DFT results

Li4SiGeO6 (010) in Cm, 14.2 Å thick
functional: DFT (PBEsol)
mean distance to the closest neighbouring atom: 1.749 Å
z_max − z_min of the slab's atomic positions: 12.60 Å
minimum nearest-neighbour distance: 1.601 Å

GaAlO3 (0001) in R-3, 4.4 Å thick
functional: DFT (PBEsol)
mean distance to the closest neighbouring atom: 1.807 Å
z_max − z_min of the slab's atomic positions: 2.760 Å
minimum nearest-neighbour distance: 1.785 Å